DFT results

Mg2AgB3 [P-3m1], spin-orbit: if heavy by anisotropic Eliashberg theory in r2SCAN => superconducting temperature by anisotropic Eliashberg theory in r2SCAN, with any correction for spin-orbit coupling 36.1 K
indium tin tantalum oxide InSnTaO6 [P321], (01-11) facet by r2SCAN meta-GGA => surface energy 1.26 J/m2
gallium telluride Ga2Te5 [I4/m] by r2SCAN+rVV10 => density 5.87 g/cm³, energy above competing phases -15 meV/atom, cohesive energy 2.94 eV/atom; vs measured: density = 5.85 g/cm³ (tetragonal)
silver cadmium gallium telluride AgCdGaTe3 [Cm], temperature: 300 by HSE06 hybrid DFT => lattice thermal conductivity in its best direction at 300 K by the Boltzmann equation in HSE06 2.40 W/(m K), mean lattice thermal conductivity with one isotope of each element at 300 K by the Boltzmann equation in HSE06 2.26 W/(m K), share of the heat-carrying phonons' scattering that is by four-phonon collisions at 300 K by the Boltzmann equation in HSE06 22.2 %, free path beyond which half of the heat is carried at 300 K by the Boltzmann equation in HSE06 89.6 nm, lattice thermal conductivity along a at 300 K by the Boltzmann equation in HSE06 2.22 W/(m K), lattice thermal conductivity along b at 300 K by the Boltzmann equation in HSE06 2.40 W/(m K)
rubidium barium tin telluride Rb2BaSnTe4 [I-42m] by r2SCAN+rVV10 => formation energy -1.15 eV/atom
ordered Na0.5Li0.5Ga3SnP4 [P3m1] by r2SCAN+rVV10 => net magnetic moment 0.00 μB/atom
Re4PS8Br2 [P-1], (001) surface by r2SCAN+rVV10 => ionization energy 6.05 eV
nickel arsenide Ni3As [I-4] by r2SCAN meta-GGA => formation energy -0.16 eV/atom